Computed values

formula & space group & method & angle of spin canting [°] & canting-induced net magnetic moment per magnetic atom [Bohr magnetons] \\
\hline
α-ferric oxide & - & r2SCAN+U with spin-orbit coupling & 0.08 & 0.007 \\
Sr2CrOsO6 & P2_1/m & r2SCAN+U with spin-orbit coupling & 0.10 & 0.005 \\
chromium(III) fluoride (CrF3) & R-3c & r2SCAN+U with spin-orbit coupling & 4.73 & 0.243 \\